Computed values

harmonic transition-state theory on r2SCAN+rVV10//rev-vdW-DF2 predicts that BH$_{3}$(ads) → BH$_{2}$(ads) + H(ads) on acetylacetonate-covered Mo(321) (1.8 ligands/nm²) (1.67 nm² cell, acac: acetylacetonate) (remark: the same calculation in rev-vdW-DF2 missed its lab check on clean surfaces' barriers; the layer has a lower arrangement that the search missed) has a lg(k$_{fwd}$/s⁻¹) at 200 °C of 13.0, a lg(k$_{fwd}$/s⁻¹) at 300 °C of 13.1, a lg(k$_{fwd}$/s⁻¹) at 400 °C of 13.1 and a lg(k$_{rev}$/s⁻¹) at 300 °C, site-normalised, unit coverages of 5.4. harmonic transition-state theory on optB88-vdW//rev-vdW-DF2 predicts that *BH$_{2}$Cl → *BH$_{2}$ + *Cl over Rh(100) (remark: the same calculation in rev-vdW-DF2 missed its lab check on barriers) has a lg(k$_{fwd}$/s⁻¹) at 200 °C of 12.7, a lg(k$_{fwd}$/s⁻¹) at 300 °C of 12.7, a lg(k$_{fwd}$/s⁻¹) at 400 °C of 12.8, a lg(k$_{rev}$/s⁻¹) at 300 °C, site-normalised, unit coverages of 2.8 and a log10 of the reaction probability per gas-surface collision at 300 °C of 0.0. harmonic transition-state theory on rev-vdW-DF2 predicts that the reaction Al(CH3)3* → Al(CH3)2* + CH3* on Al-terminated RuAl(100) precovered with 1.9 chd per nm² (1.61 nm² cell, chd: 1,3-cyclohexadiene) (remark: this method missed its lab check on clean surfaces' barriers) has a lg(k$_{fwd}$/s⁻¹) at 200 °C of 4.2, a lg(k$_{fwd}$/s⁻¹) at 300 °C of 5.8, a lg(k$_{fwd}$/s⁻¹) at 400 °C of 6.9 and a log10 of the reactive sticking coefficient at 300 °C, neglecting site blocking by the layer of -0.5. harmonic transition-state theory on RPBE//rev-vdW-DF2 predicts that the reaction cyclo[CH2CH2CH2CHCH]* → cyclo[CH2CH2CHCHCH]* + H* on Si/Ti-terminated Ti5Si3(0001) (remark: the program warned about an electronic state) has a lg(k$_{fwd}$/s⁻¹) at 200 °C of 4.4, a lg(k$_{fwd}$/s⁻¹) at 300 °C of 5.9, a lg(k$_{fwd}$/s⁻¹) at 400 °C of 7.0, a lg(k$_{rev}$/s⁻¹) at 300 °C, site-normalised, unit coverages of 1.0 and a log10 of the reaction probability per gas-surface collision at 300 °C of -6.1. harmonic transition-state theory on RPBE//rev-vdW-DF2 gives scission of surface-bound (CH3)2NNH2 into surface-bound N(CH3)2 and NH2 on Ru(0001) predosed with O to 9.8 atoms/nm² (periodic surface cell of 1.02 square nanometres) (remark: may be too fast, as any rise to the separated fragments isn't counted) a lg(k$_{fwd}$/s⁻¹) at 200 °C of 6.8, a lg(k$_{fwd}$/s⁻¹) at 300 °C of 8.0 and a lg(k$_{fwd}$/s⁻¹) at 400 °C of 8.9. harmonic transition-state theory on optB88-vdW//rev-vdW-DF2 predicts that the elementary step CH$_{2}$CHCH(CH$_{2}$)O* + O* → CH$_{2}$CCH(CH$_{2}$)O* + OH* on Ir(100) (remark: the same calculation in rev-vdW-DF2 missed its lab check on barriers) has a log10 of the forward rate constant in s⁻¹ at 200 °C, per site at unit coverages of 1.6, a log10 of the forward rate constant in s⁻¹ at 300 °C, per site at unit coverages of 3.6, a log10 of the forward rate constant in s⁻¹ at 400 °C, per site at unit coverages of 5.0 and a lg(k$_{rev}$/s⁻¹) at 300 °C, site-normalised, unit coverages of 2.8. harmonic transition-state theory on RPBE//rev-vdW-DF2 gives the surface reaction SiH$_{4}$* → SiH$_{3}$* + H* on silicon-terminated tetragonal MoSi$_{2}$(112) precovered with 4.0 PF$_{3}$/nm² (1.24 nm² cell) (remark: the surface itself rearranges; the layer rearranges into a lower form than its reference; an adsorbed state may be short-lived; the layer has a lower arrangement that the search missed; counts from the reactant's rearranged layer; the top may be too high, as its layer is in a higher form than the reactant's; the search may have missed a lower arrangement of the layer) a lg(k$_{fwd}$/s⁻¹) at 200 °C of 1.2, a lg(k$_{fwd}$/s⁻¹) at 300 °C of 3.0 and a lg(k$_{fwd}$/s⁻¹) at 400 °C of 4.3. harmonic transition-state theory on rev-vdW-DF2 gives CH$_{3}$CH$_{2}$CH$_{2}$CH(ads) → CH$_{3}$CH$_{2}$CH$_{2}$C(ads) + H(ads) on C54-TiSi$_{2}$(131) (Si/Ti termination, a < b < c) (remark: this method missed its lab check on barriers) a lg(k$_{fwd}$/s⁻¹) at 200 °C of 5.9, a lg(k$_{fwd}$/s⁻¹) at 300 °C of 7.2, a lg(k$_{fwd}$/s⁻¹) at 400 °C of 8.1 and a lg(k$_{rev}$/s⁻¹) at 300 °C, site-normalised, unit coverages of 8.7. harmonic transition-state theory on RPBE//rev-vdW-DF2 predicts that CH$_{3}$C(CH$_{3}$)NC(CH$_{3}$)NCH(CH$_{2}$)CH$_{2}$(ads) → CH$_{3}$C(CH$_{2}$)NC(CH$_{3}$)NCH(CH$_{2}$)CH$_{2}$(ads) + H(ads) on Al-terminated NiAl(100) has a lg(k$_{fwd}$/s⁻¹) at 200 °C of 2.5, a lg(k$_{fwd}$/s⁻¹) at 300 °C of 4.4, a lg(k$_{fwd}$/s⁻¹) at 400 °C of 5.8 and a lg(k$_{rev}$/s⁻¹) at 300 °C, site-normalised, unit coverages of 1.6. harmonic transition-state theory on RPBE//rev-vdW-DF2 gives the cleavage of CCHCHCHC* into CHCHCHC* and C* on Al/Cu-terminated θ-CuAl$_{2}$(101) (remark: the surface itself rearranges) a lg(k$_{fwd}$/s⁻¹) at 200 °C of 3.6, a lg(k$_{fwd}$/s⁻¹) at 300 °C of 5.3, a lg(k$_{fwd}$/s⁻¹) at 400 °C of 6.5 and a lg(k$_{rev}$/s⁻¹) at 300 °C, site-normalised, unit coverages of 9.3. harmonic transition-state theory on RPBE//rev-vdW-DF2 gives the reaction Ni(iPr-dad)2* → Ni(iPr-dad)* + iPr-dad* on Ni/Si-terminated NiSi(111) precovered with 3.9 CH3 per nm² (1.54 nm² cell, iPr-dad: 1,4-diisopropyl-1,4-diazabutadiene) (remark: DFT didn't follow the whole path; may be too fast, as any rise to the separated fragments isn't counted; the reactant is unbound in this method, so this means little) a lg(k$_{fwd}$/s⁻¹) at 200 °C of -18.9, a lg(k$_{fwd}$/s⁻¹) at 300 °C of -13.5 and a lg(k$_{fwd}$/s⁻¹) at 400 °C of -9.7. harmonic transition-state theory on RPBE//rev-vdW-DF2 predicts that the reaction Hf(CH3O)(MeCp)2(NH)* → Hf(MeCp)2(NH)* + CH3O* on Hf/N-terminated HfN(100) (remark: the barrier may be too low, as DFT didn't follow the whole path) has a lg(k$_{fwd}$/s⁻¹) at 200 °C of 8.7, a lg(k$_{fwd}$/s⁻¹) at 300 °C of 9.4 and a lg(k$_{fwd}$/s⁻¹) at 400 °C of 9.9.